Computed values

compound; space group; method; result
Cs8Ga27As19; R3; r2SCAN+rVV10; bulk modulus 53 GPa
BaPb6Cu2S8; P4_332; DFT-r2SCAN; magnetic moment 0.00 μB/atom
MgIn2SnAs4; I-4; r2SCAN+rVV10; formation energy -0.38 eV/atom
MgBe4Se3S2; Cmc2_1; r2SCAN+rVV10; formation energy -1.11 eV/atom
Ca2Be19N14; P1; r2SCANh; magnetic moment 0.00 μB/atom
Cs4Mg3As2S2; Cccm; HSE06+D3; calculated band gap 1.59 eV
LuBi3O6; R-3; DFT-r2SCAN; calculated least direct gap 2.89 eV
MgB2C; Cmcm; DFT-r2SCAN; formation energy -0.08 eV/atom
Ca3AuI5; P-3m1; r2SCAN+rVV10; formation energy -1.61 eV/atom
LuScMg4Rh4; P4/mmm; DFT-r2SCAN; bulk modulus 90 GPa
NaNi2O4; P2_1/m; r2SCAN+U; calculated least direct gap 0.57 eV
CsCo3PtO8; P6_3/mmc; DFT-r2SCAN; "density 5.08 g/cm³; energy above competing phases 19 meV/atom; cohesive energy 4.51 eV/atom; states at Fermi level 0.05 per eV per atom"
Pt5Cd2AlSi7; R3m; DFT-r2SCAN; "shear modulus 30 GPa; Young's modulus 83 GPa"
La2BeO4; Pnma; DFT-HSE06; "calculated least direct gap 4.40 eV; density 5.58 g/cm³"
MgScReN4; Cmcm; DFT-r2SCAN; "density 5.80 g/cm³; cohesive energy 5.57 eV/atom"
Li2SnF6; P-31m; r2SCAN+rVV10, averaged at 300 K; mean hole mass 11.07 mₑ